Calculated properties

LiBeSb [No. 160]
functional: derived from a calculation of masses (PBEsol's bands fitted to HSE06's, with spin-orbit coupling)
limited electron m*$_{DOS}$ (HSE06): 2.20 m_0

Ca$_2$HfS$_4$ [No. 65], carriers: electrons
functional: derived from a calculation of masses (PBEsol's bands fitted to HSE06's, without spin-orbit coupling)
limited electron m*$_{DOS}$ (HSE06): 0.73 m_0

Ca3AsCl3 [Pm-3m]
functional: derived from a calculation of masses (PBEsol's bands fitted to HSE06's, without spin-orbit coupling)
limited electron m*$_{DOS}$ (HSE06): 1.27 m_0

AlSiTe$_3$ [No. 162], carriers: electrons
functional: derived from a calculation of masses (PBEsol's bands fitted to HSE06's, with spin-orbit coupling)
limited electron m*$_{DOS}$ (HSE06): 0.56 m_0